Calculated properties

Formula & Symmetry & System & Theory & Remark & Result \\
\hline
AlSb & P3m1 & Ti at the Al position, site fraction 1/18 & HSEsol & - & theoretical gap between filled and empty levels 1.557 eV; net spin moment of the cell 1 μB; largest spin moment on one atom 0.919 μB \\
ordered SnS0.75Se0.25 & Imm2 & - & LDA & - & theoretical gap between filled and empty levels 0.000 eV \\
GeSb4Te4 & P-3m1 & Bi substituting for Sb (6-fold site), 1 in 16 & HSE06 & - & theoretical gap between filled and empty levels 0.086 eV \\
CdO & F-43m & Ga at the Cd position, site fraction 1/16 & optB86b-vdW & - & theoretical gap between filled and empty levels 0.000 eV \\
ordered MoS1.25Te0.75 & P3m1 & neutral Mo-site vacancy (site 1 of 4), 36-atom host supercell & r²SCAN & - & theoretical gap between filled and empty levels 0.000 eV \\
CrSiTe3 & R-3 & Bi at the Si position, site fraction 1/6 & HSE06 & doubtful: the moment doesn't fit the electron count, so bands are partly filled on this k-mesh & theoretical gap between filled and empty levels 0.000 eV; net spin moment of the cell 17.5 μB; largest spin moment on one atom 3.422 μB \\
ordered Sn0.0625Ge0.9375 & P3m1 & neutral Ge-site vacancy (site 3 of 15), 48-atom host supercell & PBEsol & - & theoretical gap between filled and empty levels 0.000 eV \\
WSTe & P-6m2 & - & r²SCAN & - & theoretical gap between filled and empty levels 0.000 eV \\
SiGe11 & P3m1 & - & revPBE & - & theoretical gap between filled and empty levels 0.000 eV \\
CuPt-ordered In0.5Ga0.5As & - & P at the As position (next to 1 Ga and 3 In), site fraction 1/14 & PBE & - & theoretical gap between filled and empty levels 0.000 eV \\
ordered GaP0.25As0.25Sb0.5 & P3m1 & - & HSE06 & doubtful: the step to a band edge, which was taken from another method's bands, may not hold here & theoretical gap between filled and empty levels 0.000 eV \\
ordered BaZr0.5Ti0.5O3 & Cm & neutral Cu interstitial defect, 30-atom host supercell & r2SCAN+rVV10 & - & theoretical gap between filled and empty levels 0.000 eV \\
Sc2YN3 & Immm & C at the N position (site 2 of 2), with 6.67% carbon & PBEsol & doubtful: the moment doesn't fit the electron count, so bands are partly filled on this k-mesh & theoretical gap between filled and empty levels 0.000 eV \\
GeSb2Se4 & R3m & In at the Ge position, site fraction 1/4 & LDA & - & theoretical gap between filled and empty levels 0.000 eV \\
GaAl2P3 & P3m1 & Si substituting for P (next to 1 Al and 3 Ga), 16.7% Si & HSE06 & - & theoretical gap between filled and empty levels 0.000 eV \\
C & - & substitutional N in a sheet, with 3.12% nitrogen & HSEsol & - & theoretical gap between filled and empty levels 0.000 eV \\